We ran PBEsol+SOC on a niobium dopant on a barium site (NbBa) in cubic SnBaO₃ (on 1 of 8 sublattice sites) (remark: doubtful) and found that its total spin magnetic moment of the cell is 1.312 μB, its highest spin magnetic moment among all atomic sites is 0.929 μB and its largest orbital moment magnitude on any atom is 0.051 μB.
We ran PBEsol on LaYAl2 (Fm-3m) and found that its density of states within about 0.4 eV of the Fermi energy is 0.458 states/eV per atom.
We ran SOGGA11 on a neutral missing nickel atom (VNi) in Ni₄Pt (I4/m, tetragonal) (30-atom supercell, Ni-rich conditions) (remark: doubtful: it includes the strain energy of another functional's geometry) and found that its defect formation energy is 0.91 eV.
We ran vdW-DF-C09 on Ta₃C₂N (Ama2, orthorhombic) and found that its density of states within about 0.4 eV of the Fermi energy is 0.458 states/eV per atom.
When Hg substituting for Cu in LuFe4Cu3O12 (Im-3) (1 in 6) is calculated with AM05, the density of states within about 0.4 eV of the Fermi energy is 0.566 states/eV per atom, the total spin magnetic moment of the cell is 22.55 μB and the highest spin magnetic moment among all atomic sites is 2.602 μB.
We ran r²SCAN on a neutral missing indium atom (VIn) (next to 6 In, 4 Ti and 2 Zr) in In₅Ti₂Zr (I4/mmm, tetragonal) (32-atom supercell) and found that its density of states within about 0.4 eV of the Fermi energy is 0.605 states/eV per atom.
We ran PBEsol on Zn₂La₂AsSbO₂ (P4mm, tetragonal) and found that its stiffness matrix element C33 is 86.45 GPa, its stiffness matrix element C44 is 23.61 GPa and its Poisson's ratio from the Hill-averaged bulk and shear moduli is 0.295.
We ran PET-OMAD-S+D3(BJ) (machine-learned potential) on GaAlInSe₃ (Cm, monoclinic) and found that its VRH shear modulus G is 18.11 GPa, its aggregate Young's modulus Y (VRH) is 45.83 GPa, its ω_max(Γ) of the simulation cell is 387.8 1/cm, its enthalpy of mixing ΔH_mix from the C2/m end members InGa₂Se₃ and InAl₂Se₃ is -3.881 meV atom⁻¹ and its Poisson's ratio from the Hill-averaged bulk and shear moduli is 0.265.